## Ga4AlP2Bi2Sb (space group Cm, no. 8)
DFT (PBEsol) results
maximum phonon frequency at Γ (simulation cell): 397.6 cm-1
formation energy referenced to the Cm phases of Ga4AlP2Sb3 and Ga4AlP2Bi3: 3.475 meV atom⁻¹

## AlRh2Ni (space group P4/mmm, no. 123)
PET-OMat-S (machine-learned potential) results
maximum phonon frequency at Γ (simulation cell): 345.8 cm-1

## ZrVBr6 (space group P-31m, no. 162), under an applied pressure of 4.5 GPa
SevenNet-l3i5+D3(BJ) (machine-learned potential) results
maximum phonon frequency at Γ (simulation cell): 298.6 cm-1

## BaGe2P2 (space group C2/m, no. 12)
r²SCAN+rVV10 results
remark: doubtful: differences from other cells or methods may come from unequal k-meshes, smearings or other settings
maximum phonon frequency at Γ (simulation cell): 303.6 cm-1

## TiTaMnRu (space group Cmm2)
PET-OMat-S (machine-learned potential) results
maximum phonon frequency at Γ (simulation cell): 318.9 cm-1

## CsNaTe (space group P4/nmm, no. 129)
r2SCAN meta-GGA results
maximum phonon frequency at Γ (simulation cell): 179.2 cm-1

## zinc-blende CdSe (space group F-43m)
r2SCAN meta-GGA results
maximum phonon frequency at Γ (simulation cell): 180.5 cm-1

## Bi2Rh (space group C2/m, no. 12)
r2SCAN meta-GGA results
maximum phonon frequency at Γ (simulation cell): 130.3 cm-1

## Li3Nb3Fe2OsSn3 (space group Imm2, no. 44)
HSE06 hybrid DFT results
maximum phonon frequency at Γ (simulation cell): 481.1 cm-1
formation energy referenced to the F-43m phases of LiNbFeSn and LiNbOsSn: 7.460 meV atom⁻¹

## Bi2S2ICl (space group Pm, no. 6)
HSE06+D3(BJ) results
maximum phonon frequency at Γ (simulation cell): 265.1 cm-1
formation energy referenced to the P3m1 phases of BiSCl and BiSI: 9.138 meV atom⁻¹

## FrAgO2 (space group Cmcm)
r2SCAN meta-GGA results
maximum phonon frequency at Γ (simulation cell): 588.7 cm-1

## Cs2Cu2Cl2IBr (space group Amm2, no. 38)
r²SCAN+D4 results
maximum phonon frequency at Γ (simulation cell): 247.3 cm-1

## Cs2Rb2AuI3 (space group Cmmm)
r2SCAN meta-GGA results
maximum phonon frequency at Γ (simulation cell): 79.55 cm-1

## Cs2PtH2 (space group I4/mmm)
r2SCAN meta-GGA results
maximum phonon frequency at Γ (simulation cell): 1979 cm-1

## PdPt3Ag2S6 (space group C2/m, no. 12)
HSE06 hybrid DFT results
maximum phonon frequency at Γ (simulation cell): 367.4 cm-1
formation energy referenced to the P-3m1 phases of Pd2AgS3 and Pt2AgS3: -8.899 meV atom⁻¹

## ordered MgSe1.5S0.5 (space group Pm, no. 6)
DFT (PBEsol) results
remark: doubtful: it relaxed to a cell whose proportions differ from the given one's by over 8%
maximum phonon frequency at Γ (simulation cell): 363.2 cm-1
formation energy referenced to the R-3m phases of MgSe2 and MgS2: 12.92 meV atom⁻¹